Formula & Space group & Theory & Remark & Highest phonon wavenumber at q = 0 (without LO–TO splitting) [cm-1] \\
\hline
Hf2Ti5IrSi8 & Pm & PET-OMat-S (machine-learned potential) & without LO-TO splitting & 439 \\
CTiO4 & Cmmm & SCAN & without LO-TO splitting & 876 \\
HfTaSi4 & F222 & PET-OMat-S (machine-learned potential) & without LO-TO splitting & 390 \\
KMgAs & P4/nmm & PET-OMat-S (machine-learned potential) & without LO-TO splitting & 286 \\